First-principles data

GGA-PBEsol predicts that HfO₇TiY₂ (space group Cm) (+1% biaxial strain in the (100) plane) has a m_h* (harmonic average over directions) of 1.473 mₑ, a strain-induced change in total energy of 0.965 meV atom⁻¹ and a half-trace of the in-plane stress tensor (compression negative) of 1.196 GPa. rev-vdW-DF2 gives Ge₄SSe₃ (space group Pm) (+2% biaxial strain in the (001) plane) a m_h* (harmonic average over directions) of 0.576 mₑ, a strain-induced change in total energy of 4.836 meV atom⁻¹ and a half-trace of the in-plane stress tensor (compression negative) of 1.690 GPa.